Calculated properties

Formula, Space group, System, Theory, Result
Cu2SiO3, Pmmn, -, r2SCAN+U+rVV10, heat of formation -1.63 eV per atom
TaIrGe, F-43m, "temperature: 300, grain: 20", r2SCAN+rVV10, "lattice contribution to the thermal conductivity at 300 K, maximized over direction (Boltzmann equation, r2SCAN functional) 35.63 W/mK; κL (avg., isotopically pure, 300 K, r2SCAN-BTE) 37.15 W/mK; Γ_4ph/Γ_total of heat-carrying phonons at 300 K (r2SCAN, BTE) 4.0 %; Λ50 at 300 K (phonon BTE, r2SCAN) 80.1 nm; κ_lat along the a axis at 300 K from the phonon Boltzmann equation in r2SCAN 35.63 W/mK; b-axis lattice thermal conductivity at 300 K from the Boltzmann transport equation with r2SCAN 35.63 W/mK"
Cu3Sn, Pm-3m, -, r2SCAN+rVV10, "plasma frequency along the a axis 8.42 eV; ωp,b 8.42 eV; plasma frequency for light polarized along c 8.42 eV; largest principal plasma frequency 8.42 eV"
Al3AuFe3Cs4H18, "P2/m, monoclinic", -, r2SCAN+rVV10, mass per unit volume 3.48 g/cc; ΔE vs. competing phases 40 meV per atom; cohesive energy per atom 2.80 eV per atom
TaNS, "R-3m, rhombohedral", (0001) slab, r2SCAN meta-GGA, surface energy γ 0.03 J m-2
Mo3Ta, "Immm, orthorhombic", -, r2SCAN meta-GGA, volume 16.1 Å3/atom
ScBiSe2, "R-3m, rhombohedral", (01-12) slab, r2SCAN+rVV10, surface energy γ 0.37 J m-2
BaTe3, "P-421m, tetragonal", "temperature: 600, bands: hse06, carriers: holes, doping: 19", "AMSET without the carriers' screening of phonons (r2SCAN's bands fitted to HSE06's, with spin-orbit coupling)", "Seebeck coefficient calculated with AMSET at 600 K and a hole concentration of 10¹⁹ cm⁻³ 554 μV/K; (S²σ)_max for hole doping (AMSET, T = 600 K) 13.3 μW/(cm K²); maximum p-type power factor along the best axis at 600 K from AMSET 16.1 μW/(cm K²); AMSET p-type PF_best/PF_worst at 600 K and the optimal doping for the best axis 2.1; peak p-type ZT at 600 K with an assumed lattice thermal conductivity 0.61"